DFT results

a-InGaZnO4 obtained at a quenching rate of 3 K ps⁻¹, In atom (bonded to 5 O; to 6 O without the defect; 3.52 Å from the defect) at an O vacancy holding one H (charge -1; as H on metal; the missing O was bonded to 2 In and 1 Ga; nearest metals Ga at 1.7 Å, In at 1.8 Å, In at 2.2 Å, Ga at 3.3 Å and Zn at 3.5 Å)
functional: DFT-r2SCAN
remark: such values missed their lab check, which had only other elements; a learned potential made the glass; it may ionize in a larger cell; metals trap two of the electrons, and in HSE06 such forms are almost never as stable as charge +1
quadrupole coupling C_Q of ¹¹⁵In: 200 MHz
field-gradient asymmetry η: 0.85

EtOH adsorbed on hydroxylated anatase TiO2(001), with 4.7 terminal OH per nm², coverage 0.78 per nm², intact
functional: RPA@PBEsol//r2SCAN+rVV10
remark: not checked against measurements; the real surface's reconstruction is left out
adsorption energy (negative if bound): -0.74 eV

amorphous InGaZnO_x (In/Ga/Zn molar ratio 1/3/2), O atom (bonded to 3 Ga at 1.85 to 1.96 Å), defect-free, quenched sample 4
functional: DFT-r2SCAN
remark: such values missed their lab check; a learned potential made the glass
quadrupole coupling C_Q of ¹⁷O: 5.67 MHz
field-gradient asymmetry η: 0.42

densified a-SiO2, one H2 molecule, at one cell's bottleneck, in a ring of 10 Si and 10 O atoms, centred 1.84 Å from the nearest atom of the undisturbed glass, closest contact H to O 2.16 Å
functional: r2SCAN+rVV10
remark: not checked against measurements; the glass is a bond-switching model
barrier to permeation (highest point of the easiest path through the glass, relative to the free gas): 0.71 eV
barrier to diffusion (highest point of the easiest path through the glass, relative to the lowest site): 0.81 eV
zero-point correction to the barrier to permeation: 0.14 eV

monoclinic β-Ga2O3 (C2/m) with 1.67% of the O atoms replaced by F (9.5×10²⁰ cm⁻³), periodic array of neutral dopants, site beside 3 Ga (1 of them tetrahedral), at the undoped r2SCAN lattice, site symmetry m, no spin-orbit coupling
functional: TASK on r2SCAN geometries
remark: not checked against measurements; another form is close in energy, and other methods may prefer it
dopant scattering potential for electrons (rms matrix element times cell volume, between states 0.67 Å⁻¹ apart and 1.19 eV from the band edge): 53 eV Å³

*MoH2 + *H → *MoH + *H2 on MoSi2(10-11) (hexagonal, Si-terminated)
functional: r2SCAN+rVV10//rev-vdW-DF2
remark: this method puts whole depositions too far uphill; the surface itself rearranges; an adsorbed atom has sunk below the surface
reaction energy (each species adsorbed separately): 1.06 eV

CH2CHCH on Mo(110)
functional: optB88-vdW//rev-vdW-DF2
remark: the same calculation in rev-vdW-DF2 missed its lab check
formation energy (against CH4(g) and H2(g)): 1.54 eV

gas-phase dissociation ZnMe(NSi2H6)⁺ → Zn(NSi2H6)⁺ + CH3
functional: ωB97M-V//ωB97X-D3(BJ)
remark: not checked against measurements
dissociation energy at 0 K: 2.71 eV

diamond cubic Si in Fd-3m, Al on Si's site next to interstitial C, charge 0, spin 1/2, about C2v symmetry, nucleus: Si with 1 C at 1.82 Å and 3 Si at 2.33 to 2.46 Å, 1.82 Å from the atom with the most spin, mean of 2 alike
functional: DFT-HSE06
remark: the isotropic part lacks core polarization
principal ²⁹Si hyperfine value (smallest in size): 31.5 MHz
principal ²⁹Si hyperfine value (middle in size): 32.6 MHz
principal ²⁹Si hyperfine value (largest in size): 33.5 MHz

amorphous Ta2O5 with 4.7 OH/nm², reaction [C2H5O]* + HfCl4 → Cl* + [C2H5O]HfCl3 at a full inhibitor layer of ethanol (bound by EtOH + OH* → C2H5O* + H2O; 4.7 per nm²), 1.27 nm² cell
functional: r2SCAN+rVV10
remark: not checked against measurements; in the adsorbed product the ligand only bridges to the surface; one patch of a glass that a learned potential made; the slab has a lower form
reaction energy (from the separated reactants to the adsorbed products): -1.19 eV

Ru(0001)-p(2×2)-O (θ = 1/4, hcp sites), intact adsorbed MoF6, coverage 0.99 per nm²
functional: r2SCAN on r2SCAN+rVV10 geometries
remark: partly dissociated, with a bond stretched by over 18%
work function with the adsorbate: 6.47 eV

bare (-111) surface of the monoclinic polymorph of HfO2, ordered monolayer of the phosphonic acid C10H6F17O3P (R-PO(OH)2 → RPO3H* + H*, R = 1H,1H,2H,2H-perfluorodecyl, H* on a surface anion), 3.44 molecules per nm², 3 per cell
functional: rev-vdW-DF2
remark: this kind of calculation missed its lab check; such changes were mostly too negative
change in work function on coating (the step in the vacuum level, with no band bending): 0.45 eV

hydroxyl-covered (0001) face of alpha-Al2O3 with 15.3 bridged OH groups/nm², band of the O-H stretch of weakly hydrogen-bonded OH bonded to two Al (the lower in wavenumber of 2 such; one mode per cell) at the reacting site after the step O-H* + MoOCl4 → O-MoOCl3* + HCl, 1.4 nm² cell
functional: r2SCAN+rVV10
remark: such values missed their lab check in r2SCAN+rVV10; the product may have lower forms; rough for a hydrogen-bonded group
anharmonic wavenumber (Morse estimate): 3370 cm-1

amorphous In-Zn oxide (In:Zn = 1:3), Zn atom (with a share of the trapped electrons; neighbours O at 1.90, 1.94 and 1.99 Å; nearest metal In at 2.66 Å; 2.36 Å from the defect) at interstitial H (charge -1; as a hydroxyl; nearest metals Zn at 2.4 Å, Zn at 2.4 Å, In at 2.5 Å, In at 2.6 Å and Zn at 3.4 Å)
functional: HSE06 ΔSCF on r2SCAN geometries
remark: not checked against measurements; a learned potential made the glass; it may ionize in a larger cell; metals trap two of the electrons, and in HSE06 such forms are almost never as stable as charge +1; without the cell's charged background, about 0.2 eV higher per unit of positive charge
core-level Zn 2p binding-energy shift (relative to its element's mean in the defect-free film): -0.52 eV

H3PO4-induced Si–O bond scission in Si(CH3)(OH)2–OH (low-k OSG cluster model) in water, 3 further explicit waters, etchant at 1 mol/L, associative path
functional: ωB97M-V/C-PCM//B3LYP-D4
remark: this method missed its lab check
Gibbs energy barrier at 25 °C (largest rise from the reactants or any minimum reached first): 71.3 kJ/mol
log10 of the Eyring rate per bond in s⁻¹ (25 °C, 1 mol/L of etchant): 0.3

amorphous InGaZnO_x (In/Ga/Zn molar ratio 1/1/2), O atom (of a hydroxyl; neighbours Zn at 1.93 Å (which has 4 O), Ga at 1.99 Å (5 O); H at 0.991 Å; 0.99 Å from the defect) at interstitial H (charge -1; as a hydroxyl; nearest metals Zn at 2.3 Å, Zn at 2.3 Å, Ga at 2.5 Å, Ga at 2.8 Å and In at 3.0 Å)
functional: HSE06 on r2SCAN geometries
remark: such values missed their lab check; a learned potential made the glass; metals trap two of the electrons, and in HSE06 such forms are almost never as stable as charge +1
quadrupole coupling C_Q of ¹⁷O: -4.46 MHz
field-gradient asymmetry η: 0.59